We ran HSE06 on a N_O-In_Ga pair in β-gallium oxide (remark: In_Ga–N_O(+4) can rearrange into a lower defect; In_Ga–N_O(+4) has rearranged away from the named sites; In_Ga–N_O(+4) may not be converged; the host may rearrange around In_Ga–N_O(+4)) and found that its pairing energy (energy released on pairing) for In_Ga^{×} + N_O^{••••} -> (In_Ga-N_O)^{••••} is -1.65 eV.
We ran r²SCAN on a V_O-V_O pair in wurtzite beryllium oxide and found that its pairing energy (energy released on pairing) for V_O^{•} + V_O^{•} -> (V_O-V_O)^{••} is 0.03 eV, its pairing energy (energy released on pairing) for V_O^{×} + V_O^{•} -> (V_O-V_O)^{•} is 0.26 eV, its pairing energy (energy released on pairing) for V_O^{×} + V_O^{×} -> (V_O-V_O)^{×} is 0.17 eV, its pairing energy (energy released on pairing) for V_O′ + V_O^{×} -> (V_O-V_O)′ is 0.93 eV and its pairing energy (energy released on pairing) for V_O′′ + V_O^{×} -> (V_O-V_O)′′ is 1.31 eV.
We ran HSE06 on Au on Si's site next to N on Si's site in diamond cubic Si in Fd-3m and found that its pairing energy (energy released on pairing) for Au_Si^{×} + N_Si^{•} -> (Au_Si-N_Si)^{•} is 1.43 eV, its pairing energy (energy released on pairing) for Au_Si^{×} + N_Si^{×} -> (Au_Si-N_Si)^{×} is 1.72 eV and its pairing energy (energy released on pairing) for Au_Si′ + N_Si^{×} -> (Au_Si-N_Si)′ is 1.65 eV.
We ran r²SCAN on B on Si's site next to N on O's site in alpha-quartz SiO2 in P3221 (remark: B_Si–N_O(+2) has rearranged away from the named sites; the host may rearrange around B_Si–N_O(+2)) and found that its pairing energy (energy released on pairing) for B_Si^{•} + N_O^{•} -> (B_Si-N_O)^{••} is 1.91 eV.
When a Sn_In-Sn_In pair in InP (indium phosphide) is calculated with HSE06, the pairing energy (energy released on pairing) for Sn_In^{•} + Sn_In^{•} -> (Sn_In-Sn_In)^{••} is -0.29 eV.
We ran PBE0 on Y on Hf's site next to Y on Hf's site in HfZrO4 in Pc (an ordered alloy) (remark: the host may rearrange around Y_Hf–Y_Hf(+1); the host may rearrange around Y_Hf(+1)) and found that its pairing energy (energy released on pairing) for Y_Hf^{×} + Y_Hf^{•} -> (Y_Hf-Y_Hf)^{•} is 0.23 eV.
We ran HSE06 on Ti on Zr's site next to interstitial F in monoclinic ZrO2 in P21/c (remark: Ti_Zr–F_i can rearrange into a lower defect; F_i can rearrange into a lower defect) and found that its pairing energy (energy released on pairing) for EF = Ev + Eg/2 is 0.19 eV and its pairing energy (energy released on pairing) for n-type limit, EF = Ec is -0.08 eV.
We ran r²SCAN on a Sn_Ga-O_As pair in GaAs (gallium arsenide) (remark: the host may rearrange around O_As(-1)) and found that its pairing energy (energy released on pairing) for O_As′ + Sn_Ga^{•} -> (O_As-Sn_Ga)^{×} is 1.16 eV.
When a Ti_Hf-Mg_Hf pair in o-hafnium oxide in Pca21 is calculated with PBE0 (remark: the host may rearrange around Mg_Hf–Ti_Hf(0); the host may rearrange around Mg_Hf(0)), the pairing energy (energy released on pairing) for Mg_Hf^{×} + Ti_Hf^{×} -> (Mg_Hf-Ti_Hf)^{×} is 0.98 eV.
We ran HSE06 on a V_Ti-V_O pair in rutile (titanium dioxide) (remark: sensitive to the host's soft mode; the host may rearrange around v_O–v_Ti(+2); a lower state of v_O–v_Ti(+2) may be missing; the host may rearrange around v_Ti(0)) and found that its pairing energy (energy released on pairing) for Fermi level at the host's own trapped hole's level is 0.24 eV.
We ran HSE06 on a N_Ge-C_Ge pair in Ge (germanium) and found that its pairing energy (energy released on pairing) for p-type limit, EF = Ev is 0.12 eV, its pairing energy (energy released on pairing) for EF = Ev + Eg/2 is 0.44 eV, its pairing energy (energy released on pairing) for n-type limit, EF = Ec is 0.82 eV and its pairing energy (energy released on pairing) for neutral defects is 0.42 eV.
We ran HSE06 on a V_O-N_O pair in hexagonal lanthanum oxide in P-3m1 (remark: the host may rearrange around N_O–v_O(+8); N_O–v_O(+8) may not be converged; the host may rearrange around N_O(+7); N_O(+7) may not be converged; a level of N_O–v_O may be missing) and found that its pairing energy (energy released on pairing) for Fermi level at the host's own trapped hole's level is -1.25 eV.